DFT results

- Sr2Ca6IrPd in Fm-3m, neutral Ir-on-Ca antisite, 40-atom cell, from the pure elements: PBEsol formation enthalpy 0.53 eV
- TiSn3S7Se in R3m, neutral S vacancy (site 3 of 3), 24-atom cell, from the pure elements: HSE06 (remark: doubtful: it includes the strain energy of another functional's geometry) formation enthalpy 1.18 eV
- Ca3Pd2As4 in C2/m, monoclinic, neutral Ca vacancy defect (site 1 of 2), 36-atom supercell, referenced to the pure elements: r2SCAN+SOC (remark: doubtful: it includes the strain energy of another functional's geometry) formation enthalpy 3.58 eV
- CuGeAsTe in R3m, rhombohedral, neutral Ge vacancy defect, 28-atom supercell, referenced to the pure elements: PBEsol formation enthalpy 1.00 eV
- La2Y4Sn3O2 in I4/mmm, tetragonal, neutral Y on the Sn site (9-fold site), 33-atom supercell, referenced to the pure elements: r2SCAN formation enthalpy 3.91 eV
- YCu11Zn in P-1, triclinic, neutral Cu vacancy defect (next to 8 Cu and 2 Zn), 26-atom supercell, referenced to the pure elements: PBEsol formation enthalpy 1.09 eV
- Cs2H2SSe in P1, neutral H vacancy (next to 1 S), 36-atom cell, from the pure elements: r2SCAN formation enthalpy 1.23 eV
- HfIrGa5 in P4/mmm, tetragonal, neutral native Hf interstitial, 28-atom supercell, referenced to the pure elements: PBEsol formation enthalpy -0.31 eV
- ordered W0.5Mo0.5STe, neutral W vacancy defect in a sheet, 36-atom supercell, referenced to the pure elements: LDA (remark: doubtful: it includes the strain energy of another functional's geometry) formation enthalpy 4.37 eV
- ordered Zr0.75Ti0.25N in P-1, triclinic, neutral Ti vacancy defect, 32-atom supercell, referenced to the pure elements: r2SCAN+D3(BJ)-ATM formation enthalpy 2.63 eV
- ordered AlAs0.5Sb0.5 in P3m1, trigonal, neutral Sb vacancy defect (site 1 of 2), 32-atom supercell, referenced to the pure elements: r2SCAN+D3(BJ)-ATM formation enthalpy 3.71 eV
- Cu3Si2 in R-3m, rhombohedral, neutral Si on the Cu site (next to 6 Cu and 6 Si), 35-site supercell, μ_Si at the Si-rich limit: rev-vdW-DF2 (remark: doubtful: it includes the strain energy of another functional's geometry) formation enthalpy 1.35 eV